| Compound | Symmetry | System | Functional | Mean atomic volume [Å3/atom] |
|---|---|---|---|---|
| MgZn3O4 | R3m | - | r2SCAN meta-GGA | 12 |
| Pd2InTi | P4/mmm, No. 123 | - | r2SCAN meta-GGA | 17 |
| CsRbK2Cd4As4 | C2/m, No. 12 | +1.2% uniaxial strain along [001] | r2SCAN meta-GGA | 32 |
| CaPtP | P-6m2, No. 187 | - | DFT-LDA | 19 |